Simulation summary

rev-vdW-DF2 predicts that an ordered monolayer of the phosphonic acid C8H19O3P (R-PO(OH)2 → RPO3* + H2, R = octyl) on bare W(110) (4.04 molecules per nm², 2 per cell) (remark: this kind of calculation missed its lab check) has a monolayer thickness (from the uncoated surface's top atom to the molecules', not counting H) of 10.7 Å.
rev-vdW-DF2 predicts that an ordered monolayer of the amine C18H39N (R-NH2 → RNH2*, R = octadecyl) on pristine m-WO3(001) (1.84 molecules per nm², 1 per cell) (remark: this kind of calculation missed its lab check) has a monolayer thickness (from the uncoated surface's top atom to the molecules', not counting H) of 7.9 Å.
rev-vdW-DF2 gives an ordered monolayer of the aminosilane C12H29NSi (O-H* + R-SiMe2(NMe2) → O-SiMe2R* + HNMe2, R = octyl) on hydroxylated α-quartz SiO2(0001) (9.7 geminal silanols/nm²) (2.44 molecules per nm², 2 per cell) (remark: this kind of calculation missed its lab check) a monolayer thickness (from the uncoated surface's top atom to the molecules', not counting H) of 7.3 Å.
rev-vdW-DF2 gives an ordered monolayer of the phosphonic acid C10H6F17O3P (R-PO(OH)2 → RPO3H* + H*, R = 1H,1H,2H,2H-perfluorodecyl, H* on a surface anion) on pristine m-HfO2(001) (1.9 molecules per nm², 1 per cell) (remark: this kind of calculation missed its lab check; protons moved, so the layer isn't quite the equation's product; includes a rearrangement of the surface; the reference surface relaxed to a lower form) a monolayer thickness (from the uncoated surface's top atom to the molecules', not counting H) of 8.9 Å.
rev-vdW-DF2 gives an ordered monolayer of the thiol C8H18S (R-SH → RS* + ½ H2, R = octyl) on clean Au(111) (5.49 molecules per nm², 2 per cell) (remark: this kind of calculation missed its lab check; without the metal adatoms that real thiolates bind; without the herringbone reconstruction) a monolayer thickness (from the uncoated surface's top atom to the molecules', not counting H) of 11.3 Å.
rev-vdW-DF2 gives an ordered monolayer of the phosphonic acid C8H19O3P (R-PO(OH)2 → RPO3* + H2, R = octyl) on clean Ru(0001) (4.54 molecules per nm², 2 per cell) (remark: this kind of calculation missed its lab check) a monolayer thickness (from the uncoated surface's top atom to the molecules', not counting H) of 11.1 Å.
rev-vdW-DF2 predicts that an ordered monolayer of the thiol C12H26S (R-SH → RS* + ½ H2, R = dodecyl) on pristine TiN(100) (4.48 molecules per nm², 2 per cell) (remark: this kind of calculation missed its lab check) has a monolayer thickness (from the uncoated surface's top atom to the molecules', not counting H) of 13.9 Å.
rev-vdW-DF2 predicts that an ordered monolayer of the thiol C11H24S (R-SH → RS* + ½ H2, R = undecyl) on clean Mo(110) (4.09 molecules per nm², 2 per cell) (remark: this kind of calculation missed its lab check) has a monolayer thickness (from the uncoated surface's top atom to the molecules', not counting H) of 12.7 Å.
rev-vdW-DF2 gives an ordered monolayer of the sulfonic acid C18H38O3S (R-SO3H → RSO3* + H*, R = octadecyl, H* on a surface anion) on α-Al2O3 (surface orientation (0001), no adsorbates) (2.56 molecules per nm², 1 per cell) (remark: this kind of calculation missed its lab check) a monolayer thickness (from the uncoated surface's top atom to the molecules', not counting H) of 13.7 Å.
rev-vdW-DF2 predicts that an ordered monolayer of the carboxylic acid C3H6O2 (R-COOH → RCOO* + H*, R = ethyl, H* on a surface anion) on pristine Cu2O(111) (4.84 molecules per nm², 3 per cell) (remark: this kind of calculation missed its lab check; a non-stoichiometric surface may be more stable; not every molecule is bonded to the surface; protons moved, so the layer isn't quite the equation's product; includes a rearrangement of the surface) has a monolayer thickness (from the uncoated surface's top atom to the molecules', not counting H) of 4.4 Å.
rev-vdW-DF2 gives an ordered monolayer of the amine C18H39N (R-NH2 → RNH2*, R = octadecyl) on bare Co(0001) (5.44 molecules per nm², 2 per cell) (remark: this kind of calculation missed its lab check) a monolayer thickness (from the uncoated surface's top atom to the molecules', not counting H) of 23.8 Å.
rev-vdW-DF2 predicts that an ordered monolayer of the carboxylic acid C3H6O2 (R-COOH → RCOO* + ½ H2, R = ethyl) on clean Cu(111) (5.21 molecules per nm², 2 per cell) (remark: this kind of calculation missed its lab check) has a monolayer thickness (from the uncoated surface's top atom to the molecules', not counting H) of 4.7 Å.
rev-vdW-DF2 gives an ordered monolayer of the phosphonic acid C11H25O4P (R-PO(OH)2 → RPO3H* + H*, R = 11-hydroxyundecyl, H* on a surface anion) on TiO2 (anatase, (101) surface, no adsorbates) (3.45 molecules per nm², 2 per cell) (remark: this kind of calculation missed its lab check) a monolayer thickness (from the uncoated surface's top atom to the molecules', not counting H) of 11.6 Å.
rev-vdW-DF2 gives an ordered monolayer of the carboxylic acid C9H18O2 (R-COOH → RCOO* + ½ H2, R = octyl) on clean Ag(111) (4.63 molecules per nm², 1 per cell) (remark: this kind of calculation missed its lab check) a monolayer thickness (from the uncoated surface's top atom to the molecules', not counting H) of 10.8 Å.
rev-vdW-DF2 predicts that an ordered monolayer of the alkene C4H8 (Si-H* + R-CH=CH2 → Si-CH2CH2R*, R = ethyl) on Si(111) surface whose outermost atoms are each bonded to one terminal H (5.21 molecules per nm², 2 per cell) (remark: this kind of calculation missed its lab check) has a monolayer thickness (from the uncoated surface's top atom to the molecules', not counting H) of 5.4 Å.
rev-vdW-DF2 predicts that an ordered monolayer of the thiol C12H10S (R-SH → RS* + ½ H2, R = biphenyl-4-yl) on bare Pt(111) (5 molecules per nm², 2 per cell) (remark: this kind of calculation missed its lab check) has a monolayer thickness (from the uncoated surface's top atom to the molecules', not counting H) of 10.2 Å.